Crystal & System & Functional & Remark & ⁷¹Ga quadrupole coupling constant (C_Q) [MHz] \\
\hline
InGaZnO$_{4}$ in the amorphous state & Ga atom (bonded to 4 O; 2.59 Å from the defect) at interstitial H (charge -1; as a hydroxyl; nearest metals Zn at 2.3 Å, Ga at 2.3 Å, Ga at 2.5 Å, Ga at 2.6 Å and Zn at 2.9 Å) & LAK on r2SCAN geometries & such values missed their lab check; a learned potential made the glass; it may ionize in a larger cell; metals trap two of the electrons, and in HSE06 such forms are almost never as stable as charge +1 & 10.4 \\